formula & symmetry & system & method & average DOS within approximately ±0.2 eV of the Fermi level [states/eV per atom] \\
\hline
(110) AlAgPdHf surface & F-43m, no. 216 & 11.4 Å thick layer & HSE & 0.382 \\